- gas-phase reaction CH2ICHO → CH2CO + HI: ωB97M(2)//PBE0-D3(BJ) (remark: not checked against measurements) reaction enthalpy at 298 K 56.4 kJ/mol
- the gas-phase ligand exchange MoO2F2 + Zn(C2H5)2 → MoO2(C2H5)F + Zn(C2H5)F: PBE0-D3(BJ)//ωB97X-D3(BJ) (remark: not checked against measurements) reaction enthalpy at 298 K -3.4 kJ/mol